Computed values

When the gas-phase ligand exchange MoH2(EtCp)2 + SiH2Cl2 → MoH(EtCp)2Cl + SiH3Cl is calculated with ωB97X-D3(BJ), the new Mo–Cl bond length in the first product is 2.46 Å, the Mayer bond order of the new Mo-Cl bond in the first product is 0.81, the partial atomic charge (Hirshfeld) on Mo in product 1 is 0.43 e, the r_Si–H (new bond in product 2) is 1.48 Å, the BO_Mayer(Si–H) of the new bond in product 2 is 0.95 and the Si Hirshfeld charge (product 2) is 0.34 e.
We ran ωB97X-D3(BJ) on the MoO(CH3O)3Cl + CH3OH → MoO(CH3O)4 + HCl protolysis transition state in the gas phase (via the spin-singlet route) and found that its Mo-Cl distance (breaking bond) is 3.32 Å, its Mayer bond order of the scissile molybdenum–chlorine bond is 0.20, its H-O distance (breaking bond) is 1.40 Å, its Mayer bond order of the scissile hydrogen–oxygen bond is 0.21, its Mo-O distance (forming bond) is 2.00 Å and its forming-bond Mo-O Mayer BO is 0.66.
We ran ωB97X-D3(BJ) on the ligand redistribution MoHCl4(g) + SiH4(g) → MoH2Cl3(g) + SiH3Cl(g) and found that its length of the reacting Mo–Cl bond in the first reactant is 2.26 Å, its first-reactant Mayer bond order for the Mo–Cl bond that undergoes reaction is 1.12, its first reactant's Hirshfeld charge on molybdenum is 0.61 e, its separation between the Si and H atoms of the second reactant's reacting bond is 1.48 Å, its BO_Mayer(Si–H) of the reacting bond in reactant 2 is 0.96 and its Hirshfeld charge of the silicon atom in the second reactant is 0.29 e.
When the MoO2(CH3O)Cl + CH3OH → MoO2(CH3O)2 + HCl protolysis transition state in the gas phase (via the spin-singlet route) is calculated with ωB97X-D3(BJ), the Mo-Cl distance (breaking bond) is 2.89 Å, the Mayer bond order of the scissile molybdenum–chlorine bond is 0.36, the H-O distance (breaking bond) is 1.27 Å, the Mayer bond order of the scissile hydrogen–oxygen bond is 0.34, the Mo-O distance (forming bond) is 1.98 Å and the forming-bond Mo-O Mayer BO is 0.59.
We ran ωB97X-D3(BJ) on the MoOCl4 + CH3CH2OH → MoO(CH3CH2O)Cl3 + HCl protolysis transition state in the gas phase (via the spin-singlet route) and found that its Mo-Cl distance (breaking bond) is 2.79 Å, its Mayer bond order of the scissile molybdenum–chlorine bond is 0.49, its H-O distance (breaking bond) is 1.25 Å, its Mayer bond order of the scissile hydrogen–oxygen bond is 0.36, its Mo-O distance (forming bond) is 2.00 Å and its forming-bond Mo-O Mayer BO is 0.67.
We ran ωB97X-D3(BJ) on the gas-phase protolysis Mo(OH)3Cl2 + H2O → Mo(OH)4Cl + HCl and found that its length of the reacting Mo–Cl bond in the first reactant is 2.41 Å, its first-reactant Mayer bond order for the Mo–Cl bond that undergoes reaction is 0.86, its first reactant's Hirshfeld charge on molybdenum is 0.87 e, its separation between the H and O atoms of the second reactant's reacting bond is 0.96 Å and its BO_Mayer(H–O) of the reacting bond in reactant 2 is 1.00.
When the MoCl5 + PH3 → Mo(PH2)Cl4 + HCl protolysis transition state in the gas phase (doublet-state reaction) is calculated with ωB97X-D3(BJ), the Mo-Cl distance (breaking bond) is 2.63 Å, the Mayer bond order of the scissile molybdenum–chlorine bond is 0.55, the H-P distance (breaking bond) is 1.72 Å, the Mayer bond order of the scissile hydrogen–phosphorus bond is 0.41, the Mo-P distance (forming bond) is 2.51 Å and the forming-bond Mo-P Mayer BO is 0.91.